Crystal	Symmetry	Theory	Result
Sc5P4Se	I4/m, no. 87	r²SCAN	density 3.72 g cm⁻³; energy above the convex hull of competing phases 4 meV per atom; E_coh per atom 5.40 eV per atom; DOS(E_F) 0.20 per eV per atom
La-Ni-Cd compound La2Ni2Cd3	Cmmm, no. 65	isotropic Eliashberg theory in r²SCAN	r2SCAN-based isotropic Migdal–Eliashberg critical temperature corrected for spin-orbit interaction where applicable 2.1 K
HfNbB2	Amm2	the Boltzmann equation for a metal (r²SCAN, scaled by Ziman's formula, with PBEsol's spin-orbit correction)	phonon-limited resistivity at 77 K from the Ziman formula (r2SCAN, including any spin-orbit correction) 1.17 μΩ-cm
Au3GeP7	P21/m	r²SCAN	density 7.14 g cm⁻³; energy above the convex hull of competing phases 23 meV per atom; E_coh per atom 3.54 eV per atom; DOS(E_F) 0.07 per eV per atom